Computed values

Compound	System	Method	Remark	Harmonic wavenumber [cm-1]	Harmonic wavenumber with D in place of H [cm-1]
α-cristobalite SiO$_{2}$(101) with a single-silanol density of 4.9 nm⁻²	band of the scissor of NH2 bonded to Hf (one mode per cell) at the reacting site after the step O-HfI3* + NH3 → O-HfI2(NH2)* + HI (earlier: HfI4 binds at O-H and loses I as HI), A$_{cell}$ = 1.6 nm²	r²SCAN+rVV10	such values missed their lab check in r2SCAN+rVV10; the product may have lower forms	1532	1139